{"compound": "W2Sn2S5Te3", "space_group": "P3m1", "method": "rev-vdW-DF2", "average DOS within approximately ±0.4 eV of the Fermi level [states/eV per atom]": 0.268}
{"compound": "Nb2Se5", "space_group": "Pmm2", "method": "revTPSS", "average DOS within approximately ±0.4 eV of the Fermi level [states/eV per atom]": 0.461}
{"compound": "half-Heusler PdMnSb", "system": "moments aligned ferromagnetically", "method": "SCAN", "average DOS within approximately ±0.4 eV of the Fermi level [states/eV per atom]": 0.321, "spin polarization near the Fermi level [%]": 27.45, "largest on-site spin moment [μB]": 4.184, "measured": "PdMnSb (half-Heusler, F-43m): ordered moment 3.95 μB (for Mn, spin moment only, XMCD sum rules)"}
{"compound": "VW3S7Se", "space_group": "P3m1", "system": "ε_biax = +2% in the (0001) plane, all other strains zero", "method": "PBE+D3(BJ)", "average DOS within approximately ±0.4 eV of the Fermi level [states/eV per atom]": 0.171, "spin polarization near the Fermi level [%]": -26.85, "largest on-site spin moment [μB]": 0.715, "elastic strain energy [meV/atom]": 11.46, "mean in-plane normal stress in the tension-positive convention [GPa]": 5.215}
{"compound": "Re6ScGe6", "space_group": "P6/mmm", "method": "RPBE", "average DOS within approximately ±0.4 eV of the Fermi level [states/eV per atom]": 0.781}
{"compound": "CrNaK3Cl6", "space_group": "R-3m", "system": "under 8 GPa pressure", "method": "LDA", "average DOS within approximately ±0.4 eV of the Fermi level [states/eV per atom]": 0.204, "spin polarization near the Fermi level [%]": 99.86, "largest on-site spin moment [μB]": 3.343}
{"compound": "MgFeO2", "space_group": "Pmmm", "system": "+1% biaxial strain in the (001) plane, other dimensions held", "method": "PBEsol", "remark": "doubtful", "average DOS within approximately ±0.4 eV of the Fermi level [states/eV per atom]": 0.704}
{"compound": "Sn8C7Ge", "space_group": "P3m1", "method": "rev-vdW-DF2", "remark": "doubtful", "average DOS within approximately ±0.4 eV of the Fermi level [states/eV per atom]": 0.150}
{"compound": "NaPd2", "space_group": "P63/mmc", "method": "PBE", "average DOS within approximately ±0.4 eV of the Fermi level [states/eV per atom]": 0.634}
{"compound": "NbMo3N4", "space_group": "P-6m2", "system": "P-6m2 order with 12% unlike pairs", "method": "r2SCAN", "average DOS within approximately ±0.4 eV of the Fermi level [states/eV per atom]": 0.437, "relative energy vs. P-3m1 ordering [meV/atom]": -0.153}
{"compound": "hexagonal NiMg2", "system": "+1.5% biaxial strain parallel to (10-10)", "method": "SCAN", "average DOS within approximately ±0.4 eV of the Fermi level [states/eV per atom]": 0.487}
{"compound": "Ni2PdMn", "space_group": "Pmmm", "system": "at the lattice parameters of MnFeNi2", "method": "r2SCAN", "average DOS within approximately ±0.4 eV of the Fermi level [states/eV per atom]": 0.896, "largest on-site spin moment [μB]": 3.338}